First-principles data

La2GeI2(0001) [R-3m] covered by Nb5B6(010) [Cmmm] was studied in r²SCAN+rVV10, where its shortest distance across equals 2.88 Å and its interface dipole equals -0.36 eV.